Simulation summary

| Formula | System | Theory | Remark | ¹¹⁵In quadrupole coupling C_Q (eQV_zz/h) [MHz] |
|---|---|---|---|---|
| glassy InGaZnO4 | In atom (bonded to 5 O; 2.76 Å from the defect) at interstitial H (charge +1; as a hydroxyl; nearest metals Ga at 2.5 Å, In at 2.6 Å, In at 2.8 Å, Zn at 2.8 Å and Ga at 2.8 Å) | HSE06 on r2SCAN geometries | such values missed their lab check, which had only other elements; a learned potential made the glass | -415 |